DFT results

Crystal & Symmetry & Case & Method & Remark & Result \\
\hline
IrLu$_{6}$O$_{12}$ & R$\bar{3}$, No. 148 & - & HISS & - & calculated band gap 2.74 eV \\
PbTiAlSnO6 & Pm & - & MACE-MPA-0 (machine-learned potential) & doubtful: it relaxed to a cell whose proportions differ from the given one's by over 8% & energy of formation -2.29 eV/atom \\
RhMnSrGe$_{2}$ & I$\bar{4}$m2, No. 119 & - & GGA-PBEsol & - & bulk modulus 89 GPa \\
Te$_{2}$Se & P6$_{3}$mc, No. 186 & 2D sheet, number of layers: 2 & HSE06+D3(BJ) & doubtful & ionization energy 5.96 eV \\
HfMoO4 & I41/amd & (110) surface, 7.0 Å film & N12 & - & ionization energy 3.50 eV \\
HfSnSe$_{3}$ & P2$_{1}$/m, No. 11 & 2D sheet, 1 layer thick & rVV10 & - & cleavage energy 0.35 J/m2 \\
Ni$_{2}$W$_{3}$N & P4$_{1}$32, No. 213 & neutral v$_{W}$, 24-atom simulation cell & PBEsol+DMFT & - & largest lasting moment of a d shell in the paramagnet 0.099 μB; largest instantaneous moment of a d shell 1.065 μB \\
(10$\bar{1}$0) Al$_{3}$PdZr$_{2}$ surface & P6$_{3}$/mmc, No. 194 & 4.6 Å thick film & HSE & doubtful: it includes the strain energy of another functional's geometry & surface energy 1.83 J/m2 \\
Sc$_{8}$As$_{3}$PSb$_{4}$ & I4/mmm, No. 139 & - & MACE-MPA-0 (machine-learned potential) & - & bulk modulus 72 GPa \\
Rb2MgFeH6 & P-3m1 & (11-20) surface, 9.0 Å film & r²SCAN & - & ionization energy 2.60 eV \\
SnSi$_{2}$As$_{4}$ & P$\bar{4}$2m, No. 111 & Al$_{Sn}$, 1 in every 4 substituted & WC & - & calculated gap between filled and empty levels 0.000 eV \\
RhIr$_{2}$Cr & I$\bar{4}$m2, No. 119 & neutral Cr$_{Ir}$ (site 1 of 2), 32-atom simulation cell & GGA-PBEsol & doubtful & density of states within about 0.4 eV of the Fermi level 0.975 states/eV per atom; spin polarisation near the Fermi level 18.60 %; net spin moment of the cell 8.742 μB; largest spin moment on one atom 1.505 μB \\
AgHf & P4/nmm, No. 129 & - & r²SCAN & - & energy of formation -0.11 eV/atom \\
In4AlN2As3 & R3m & (11-20) surface, 7.8 Å film & HSE12 & doubtful: this k-mesh is coarse for a metal & electron affinity 4.32 eV \\
Hg$_{2}$Cd$_{3}$STe$_{4}$ & R3m, No. 160 & - & Stillinger-Weber (force field) & - & shear modulus (Hill average) 19.72 GPa; Young's modulus (Hill average) 51.77 GPa; elastic constant C11 74.26 GPa; elastic constant C12 32.58 GPa; elastic constant C13 30.53 GPa; elastic constant C33 78.24 GPa \\
Al$_{3}$Ir$_{4}$Hf & P4/mmm, No. 123 & neutral Al$_{Hf}$, vs. pure elements, 32 atoms/cell & r²SCAN & - & defect formation energy 0.53 eV \\
TaMn3Cr2 & Cmmm & - & r²SCAN & doubtful & energy of formation 0.03 eV/atom \\
Li2AlBS4 & I-4 & Si substituting for B, 1 in 8 & r²SCAN+D3(BJ) & doubtful: the moment doesn't fit the electron count, so bands are partly filled on this k-mesh & net spin moment of the cell 0.750 μB; largest spin moment on one atom 0.170 μB \\
PdZrGe & Pnma, No. 62 & - & GGA-PBEsol & - & volume 16.7 Å³/atom \\
GaAl$_{2}$Zn$_{2}$AuY$_{3}$ & Amm2, No. 38 & - & MACE-MPA-0 (machine-learned potential) & - & volume 20.7 Å³/atom \\
ZrK$_{2}$Cl$_{4}$Br$_{2}$ & I4/m, No. 87 & - & RS-DDH & - & calculated band gap 5.95 eV \\
(110) IrCr surface & P4/mmm, No. 123 & 9.3 Å thick film & TASK & doubtful: the cells may be in different spin or electronic states, so their differences needn't come from the stated change & net moment 1.63 μB/atom \\
CsLiMnTe2 & I-4m2 & Cu substituting for Mn, 1 in 5 & r²SCAN+rVV10 & not the ground state & substitution energy 1.53 eV \\
(100) AlScGe surface & C2/m, No. 12 & 12.3 Å thick film & HSE12+SOC & - & calculated band gap 0.00 eV \\